Calculated properties

Crystal, Symmetry, Case, Functional, Remark, Result
Pd₉Ba₂Sb₃, C2/c, hydrogen in an interstitial position (Hᵢ), DFT-r2SCAN, -, binding energy E_b of one inserted H atom 0.05 eV; volume change on inserting one H atom 0.3 Å³; Δμ_tot of the cell upon incorporation of a single H atom 0.00 μB
ullmannite-type PdSbSe, -, -, DFT-r2SCAN, -, formation energy per atom -0.44 eV/atom
CsSbF₆ (112̄0) surface, R3̄, -, DFT-r2SCAN, -, ionisation energy 9.96 eV
alpha-RbN3, I4/mcm, -, DFT-r2SCAN, -, net magnetic moment μ 0.00 μ_B/atom
Sc₂C₃N₆, R3̄c, beryllium in an interstitial position (Beᵢ), DFT-r2SCAN, with the framework broken, binding energy E_b of one inserted Be atom -2.33 eV
MgBa₂Li₃Sb₄, P4̄m2, -, r2SCAN+rVV10, -, elastic shear modulus 28 GPa; E-modulus 69 GPa
chalcopyrite SnBeP₂, -, -, "the study of doping limits (r2SCAN, against HSE06's band edges)", -, n-type Fermi-level limit below E_C -0.02 eV; p-type Fermi level limit above E_v -0.07 eV; minimum of the electron and hole doping limits -0.07 eV
PtCaGe, Pnma, -, DFT-r2SCAN, -, weighted surface energy of the Wulff shape 0.91 J/m²; dominant facet family's share of the equilibrium crystal shape (ECS) area 45 %; degree of flatness of the equilibrium particle shape 1.101; elongation of the crystal's equilibrium form 1.2; degree of sphericity of the equilibrium crystal habit 0.91; formation energy at a particle size of 5 nm -0.833 eV/atom
GdHg2, P6/mmm, -, DFT-r2SCAN, the magnetic order is undecided, net magnetic moment μ 0.00 μ_B/atom
kosmochlor (CrNaSi₂O₆), -, -, r2SCAN+U, the magnetic order is undecided, magnetic polarization J 0.33 T; FM stabilisation energy against the most favourable competing order 0.0 meV per magnetic atom
AlSrGeH (0001) surface, P3m1, -, r2SCAN+rVV10, may be polar, specific surface energy 0.93 J/m²
Ag2HgGeTeSe3, Cm, interstitial Cu, "the study of a defect (r2SCAN+rVV10, against HSE06's band edges)", -, "defect formation energy (DFE) with E_F at the center of the band gap, under defect-favoring growth conditions 0.55 eV; interstitial formation energy at mid-gap (elemental reference) 0.32 eV"
Cr₈BeMg₃F₄₈, P1̄, -, r2SCAN+U+rVV10, the magnetic order is undecided, largest atomic magnetic moment 0.85 μB; magnetic polarization J 0.14 T; FM stabilisation energy against the most favourable competing order 0.0 meV per magnetic atom
CaCu5In, Pnma, -, DFT-r2SCAN, -, net magnetic moment μ 0.00 μ_B/atom
In₂Rh₂La, P4/nmm, face: (0 0 1), DFT-r2SCAN, -, weighted surface energy of the Wulff shape 1.04 J/m²; dominant facet family's share of the equilibrium crystal shape (ECS) area 32 %; degree of flatness of the equilibrium particle shape 1; elongation of the crystal's equilibrium form 1.08; degree of sphericity of the equilibrium crystal habit 0.97; formation energy at a particle size of 5 nm -0.459 eV/atom
CoWSi (112) surface, Pnma, -, the study of adsorption in HSE06 (starting from r2SCAN's structures), -, hybrid-DFT (HSE06) adsorption energy for *O -1.529 eV
In₁₅AgAs₁₆, I4̄3m, -, r2SCAN+rVV10, -, net magnetic moment μ 0.00 μ_B/atom
GeSb2S4, R3m, -, "the study of doping limits (r2SCAN+rVV10, against HSE06's band edges)", -, p-type Fermi level limit above E_v 0.44 eV
InZnON, Pca2₁, -, DFT-HSE06, -, formation energy per atom -0.70 eV/atom
KSbP₂S₆ (101̄) surface, P2₁, -, r2SCAN+rVV10, -, specific surface energy 0.20 J/m²
WC-type NbN, -, -, DFT-r2SCAN, -, elongation of the crystal's equilibrium form 1.12; degree of flatness of the equilibrium particle shape 1; weighted surface energy of the Wulff shape 3.03 J/m²; formation energy at a particle size of 5 nm -1.079 eV/atom; degree of sphericity of the equilibrium crystal habit 0.98
Mg₂BiO₄, P222₁, elements: metals, DFT-r2SCAN, -, lowest E_f (antisite pair) -0.43 eV
SnNb₅, Cmmm, -, DFT-r2SCAN, -, incompressibility 170 GPa
TcThBr, R3̄m, -, r2SCAN+rVV10, -, formation energy per atom -0.95 eV/atom